Simulation summary

With RPBE on rescaled r2SCAN geometries, we obtain for the substitutional-interstitial Si-N pair (Si on the Mo site) in molybdenum (Im-3m, no. 229) (108-atom host supercell) (remark: not checked against measurements; the interaction reaches far, so further shells and periodic images may matter) a binding energy Eb in the most energetically favorable arrangement identified (positive values indicate attraction) of 0.603 eV.